We ran HSE06 hybrid DFT on SnSiSe4 [I-4] and found that its computed least direct gap is 2.49 eV and its computed band gap with spin-orbit coupling is 2.37 eV.
Measurements on ZnGeN2 (Pna21) find a band gap of 3.3 eV (orthorhombic, direct) and a band gap of 3.4 eV (photoluminescence). We ran HSE06 hybrid DFT on orthorhombic zinc germanium nitride [Pna2_1] and found that its computed least direct gap is 3.28 eV, its computed band gap with spin-orbit coupling is 3.28 eV, its density is 6.06 g/cm³ and its energy above competing phases is -201 meV/atom.
We ran r2SCAN meta-GGA on interstitial H in W35C37 [P-6m2] and found that its binding energy of one added H atom is -0.58 eV, its volume that one added H atom takes up is 2.0 Å³ and its change of the cell's net moment with one H atom added is 0.00 μB.
We ran r²SCAN+rVV10 on the (100) facet of Pt2Sc2SnTe [P-4m2] (remark: may be polar) and found that its surface energy is 1.50 J/m².